First-principles data

DFT (PBE) predicts that orthorhombic TaSiCSn (Pmm2, no. 25) has an a of 2.997 Å, a b-axis lattice constant of 3.101 Å, a cell parameter along the c axis of 7.343 Å, a ρ_calc of 8.265 g/cc, an average distance from each atom to its closest neighbor of 2.147 Å and a minimum distance from Ta to its nearest neighbors of 2.709 Å.